DFT results

Calculations on the decomposition of adsorbed Al(acac)(CH₃)₂ to adsorbed Al(CH₃)₂ and an adsorbed acetylacetonate ligand on the Al/Sc-terminated (111) surface of Al₃Sc (acac: acetylacetonate) with optB88-vdW//rev-vdW-DF2 (remark: the same calculation in rev-vdW-DF2 missed its lab check; an earlier saddle may be higher) yield an activation energy (Ea) relative to the adsorbed reactant state of 0.38 eV and a saddle-point energy with respect to the gaseous reactant of -1.26 eV. Calculations on tricarbonyl(2,3-dimethylbutadiene)ruthenium adsorbed on W(110), with half a layer of O in threefold hollows (2×1) (coverage 0.88 per nm², intact) with rev-vdW-DF2 (remark: not checked against measurements; at best metastable, as a reacted form is lower in r2SCAN+rVV10) yield an E_ads (negative for stable adsorption) of -1.43 eV. With optB88-vdW//rev-vdW-DF2, we obtain for the reaction Mo(OH)Cl4* → MoOCl4* + H* on Si-terminated hexagonal MoSi2(10-11) (remark: this method puts whole depositions too far uphill; the surface itself rearranges) a reaction energy with each species adsorbed separately of -0.48 eV. With DFT (PBEsol), we obtain for germanium at the phosphorus position in zinc-blende aluminum phosphide [F-43m, no. 216] (charge -1) a Ge–Al interatomic distance (4 closest Al neighbours) of 2.39 Å and a Ge–Al bond-stretching force constant (4 nearest Al neighbours) of 7.8 eV/Å². Calculations on chemical (antisite) disorder in AlCu [C2/m, no. 12] (long-range order parameter 0.50, where 1 is ordered and 0 random) with DFT (PBEsol) (remark: not fully relaxed) yield an rms displacement u_rms of atoms from their lattice sites of 0.34 Å and a largest principal strain against the perfect crystal at equal volume (in any cell, uncertain by up to 2 points) of 1.5 %. With HSE06 hybrid DFT, we obtain for interstitial Co in zinc-blende CdS [F-43m] (remark: a lower state may be missing; this method missed its lab check on levels) a FWHM at 300 K of the luminescence from hole capture by a centre of charge +1 of 0.42 eV. With ωB97M-V//ωB97X-D3(BJ), we obtain for the gas-phase dissociation ZnMe(CH2SiMe3)⁺ → Zn(CH2SiMe3) + CH3⁺ (remark: not checked against measurements) an energy change on dissociation at 0 K of 4.48 eV. Calculations on an aluminum interstitial in AlMo₃ [Pm-3n, no. 223] with DFT (PBEsol) (remark: the same calculation in r2SCAN missed its lab check on diffusion in compounds) yield a migration energy barrier of 0.18 eV and a diffusion activation energy Q, E_f + Em, stoichiometric composition at 300 °C of 7.26 eV. With r2SCAN meta-GGA, we obtain for an O atom (bonded to 2 In and 2 Zn; 3.98 Å from the defect) at an O vacancy holding two H (charge 0; as two H on metals; the missing O was bonded to 4 In; nearest metals In at 2.1 Å, In at 2.2 Å, In at 2.2 Å, In at 2.3 Å and Zn at 3.5 Å) in amorphous In-Zn oxide (In:Zn = 1:1) (remark: not checked against measurements; a learned potential made the glass; with the core hole its sign may differ) an initial-state ΔBE(O 1s) vs. the O mean in the defect-free film of 0.04 eV and an initial-state contribution to the O 1s binding energy shift, referenced to the same atom with no defect present of -0.08 eV. Calculations on the etch step (*N)2(*NH)Si(NH2) + HF(g) → (*N)2SiF(NH2)···*NH2 (HF adding across the Si-N back bond (to *NH), with a neighbouring group of the surface as the proton's relay) on β-Si3N4(0001) with 6.0 NH2 and 6.0 NH per nm² (1.50 nm² cell) with ωB97M-V//r²SCAN+rVV10 with a CCSD(T) cluster correction (remark: r2SCAN+rVV10 missed its lab check on barriers) yield an energy barrier from the adsorbed state of 1.39 eV, a TS energy relative to separated reactants of 0.75 eV and a reverse activation energy of 0.34 eV. With HSE06 (partly with r²SCAN force constants) + T-matrix and Boltzmann transport, we obtain for hydrogen at the oxygen position in wurtzite zinc oxide [P6₃mc, no. 186] (charge +1, no free-carrier scattering, 1e20 defects/cm³) (remark: the same calculation in r2SCAN missed its lab check on dopants that give free carriers; the defect's scattering is probably a little low; the longest shear waves are probably too slow; rough, as an atom is too loosely held to be harmonic) a mean phonon relaxation rate due to defect scattering at 0.5 THz of 0.11 ns⁻¹ and a mean phonon relaxation rate due to defect scattering at 1 THz of 49 ns⁻¹. With HSE06 hybrid DFT, we obtain for a complex of nitrogen at the oxygen position and nitrogen at the oxygen position in c-indium oxide (in its lowest form at each charge) (remark: not checked against measurements) a relaxation volume ΔV_rel of the +3 charge state, Fermi energy at the valence band edge of 14.4 Å^3 and a relaxation volume in charge state +3 with the Fermi level at the conduction band minimum of 32.2 Å^3. With ωB97M-V//ωB97X-D3(BJ), we obtain for gaseous Rh(MeCp)(C2H4)⁻ (anion of: (ethylene)(methylcyclopentadienyl)rhodium) a ground-state spin multiplicity (2S + 1) of 2. Calculations on gaseous ReS2 (name: rhenium disulfide) with ωB97M-V//ωB97X-D3(BJ) (remark: the doublet is spin-contaminated, so the true gap may differ much) yield an electronic energy of the doublet relative to the quartet of 0.33 eV. With r²SCAN+rVV10, we obtain for XeF2 adsorbed on fluorinated monoclinic HfO2(001), with 7.6 bridging F per nm² (coverage 0.95 per nm², intact) (remark: one of several forms of this termination; the surface is metastable, as it has a lower form; at best metastable, as a reacted form is lower in r2SCAN+rVV10) a length of the shortest adsorbate-to-surface F-Hf bond of 2.21 Å and a largest-magnitude change in Xe-F bond length on adsorption (signed) of 0.102 Å. Calculations on RP-phase Sr₃Ti₂O₇ with 2 Ca_Sr per 2 f.u. (lowest arrangement found, stress-free, space group Cc, the ideal Ruddlesden-Popper cell's axes a ≤ b) with DFT-LDA (remark: the same calculation in r2SCAN+rVV10 missed its lab check; the cell is polar, so this may be a frozen ferroelectric's response) yield an a-axis soft-mode frequency of 152 1/cm, a soft TO mode frequency for E ∥ b of 152 1/cm, a c-axis soft-mode frequency of 236 1/cm, a soft-mode dielectric strength normalised to the sum over all polar phonons (E ∥ a) of 0.11, a soft-mode fraction of the ionic dielectric constant along b of 0.11 and a proportion of the ionic dielectric response along c arising from the soft phonon of 0.11.